Simulation summary

According to mBEEF, Pd₁₂VTa₂ in I4/m, #87 has a density of electronic states g(E) within roughly 0.4 eV on either side of the Fermi level of 0.812 states/eV per atom.
According to HSE06+D3(BJ), ZrNbSn2Te8 in Pm (remark: doubtful: the average over energy may be far from the value at the Fermi level itself, and can even change the other way) has a density of electronic states g(E) within roughly 0.4 eV on either side of the Fermi level of 0.297 states/eV per atom.